Calculated properties

formula, symmetry, case, theory, remark, result
NiMnSe₂, R3m, "two-dimensional structure, number of layers: 1", rev-vdW-DF2, -, formation energy from the elements -0.23 eV per atom
AlTi₂N, P6₃/mmc, "neutral C in an interstitial position, vs. pure elements, 32 atoms/cell", DFT (r2SCAN), doubtful: it includes the strain energy of another functional's geometry, energy of formation 1.41 eV
Hg₂Rb, Imma, "(100) surface plane, film thickness 8.0 Å", DFT-PBEsol, -, work function φ 2.79 eV
CuFeSe2, P-42m, -, DFT (r2SCAN), -, DOS near EF (about ±0.4 eV) 0.130 states/eV per atom; largest local spin magnetic moment μ_spin 3.232 μ_B